DFT results

| Formula | System | Functional | Remark | E − Ewz [meV per formula unit] |
|---|---|---|---|---|
| layered hexagonal (held flat) AlN with Sc on 33.3% of the cation sites, with the dopants confined to every second basal plane | stress-free, Al32Sc16N48 cell | r2SCAN | not checked against measurements | 113.4 |